Calculated properties

Crystal & Space group & Theory & rms Fermi velocity [10⁵ m/s] & a-axis plasma frequency [eV] & ħω_p,b [eV] & c-axis plasma frequency [eV] \\
\hline
CeCr2Al20 & Fd-3m & r²SCAN & 3.11 & 2.70 & 2.70 & 2.70 \\
Ho-Rh-In compound Ho2Rh3In & P-3m1 & r²SCAN & 4.67 & 3.09 & 3.09 & 3.01 \\
Hf-Ni-Al compound Hf2NiAl3 & P63/mmc & r²SCAN & 3.05 & 2.56 & 2.56 & 4.15 \\
ThCr2Si2-type SmIr2Si2 & - & r²SCAN & 5.57 & 3.84 & 3.84 & 5.50 \\